DFT (r2SCAN) gives Sc₃S (space group Cmcm, orthorhombic) (ε_[010] = -3%, uniaxial) a maximum first-shell Sc–neighbour separation r_max of 2.810 Å and an average lateral strain of 0.673 %.
PET-OMAD-S+D3(BJ) (machine-learned potential) predicts that Rb₄CdAs₂ (space group R-3m, rhombohedral) has an elastic stiffness constant C44 of 5.29 GPa, a ν (Hill average) of 0.298, a polycrystalline longitudinal sound velocity of 2.711 km/s, a speed of sound (shear waves, polycrystal) of 1.454 km/s and a Debye temperature from elastic constants of 142.6 K.
MACE-MPA-0 (machine-learned potential) gives RuRh2In3 (space group P4/mmm) a compression modulus of 145 GPa.
DFT (PBEsol) gives CsKMoOF₅ (space group Imm2, orthorhombic) (-1% isotropic strain within the (010) plane) an average volume per atom of 19 Å³ per atom.
hybrid DFT (HSE06) predicts that LiRhSe₂ (space group P-3m1, trigonal) has a theoretical minimum direct band gap of 1.633 eV.
DFT (r2SCAN) gives Cu₃AsCl₃ (space group Pm, monoclinic) an average volume per atom of 21 Å³ per atom.
DFT (PBEsol) gives VPt₇ (space group Fm-3m, cubic) (at p = 2 GPa) a mean density of states in a window of roughly ±0.2 eV centred on E_F of 1.398 states/eV per atom, a near-E_F spin polarization of 27.55 % and a largest atomic spin magnetic moment of 1.212 Bohr magnetons.
vdW-DF predicts that ordered Sr₀.₂₅Ca₀.₇₅HfSb₂ (space group R-3m, rhombohedral) (at p = 4 GPa) has a mean density of states in a window of roughly ±0.4 eV centred on E_F of 0.229 states/eV per atom.